| crystal | system | method | remark | result |
|---|---|---|---|---|
| Si vacancy with added H near the interface of Si4O5N2 on Si(001) | depth in Si = 1.0 Å, relative to interface 1 | TASK | one site in one model; the defect moves or rebonds away from this site; the same calculation in HSE06 missed its lab check | thermodynamic transition level ε(0/-1) relative to the Si valence band maximum 0.82 eV |
| O vacancy near the interface of HfO2/SiO2 on Si(001) (model 2) | 0.6 Å on the a-SiO2 side of interface 3, the second one between SiO2 and HfO2, at a site bonded to 1 Hf + 1 Si | HISS | one site in one model; a metastable level in HSE06; a nearby site is lower; a lower state of another sort isn't counted; the same calculation in HSE06 missed its lab check | thermodynamic transition level ε(+2/+1) relative to the Si valence band maximum 0.07 eV |
| S on Si's site near the interface of SiO2 on Si(001) (model 3) | 3.7 Å into the Si from interface 1 | r²SCAN | one site in one model; one charge is only metastable; the same calculation in HSE06 missed its lab check | thermodynamic transition level ε(+2/+1) relative to the Si valence band maximum -0.33 eV |
| silicon monovacancy near the interface of Si2N2O with the (001) face of silicon | 5.2 Å on the Si side of interface 1, site bonded to 4 Si atoms | HSE06 | one site in one model; one charge is only metastable; a nearby site is lower; a lower state of another sort isn't counted; this method missed its lab check | thermodynamic transition level ε(+2/+1) relative to the Si valence band maximum -0.15 eV; distance of the (+2/+1) trap level below EC of Si 1.28 eV; (+2/+1) charge transition level above the VBM of amorphous Si2N2O 1.33 eV; separation between the amorphous Si2N2O conduction-band edge and the +2/+1 trap level, EC − Et 3.68 eV; thermodynamic transition level ε(+1/0) relative to the Si valence band maximum -0.22 eV; distance of the (+1/0) trap level below EC of Si 1.35 eV |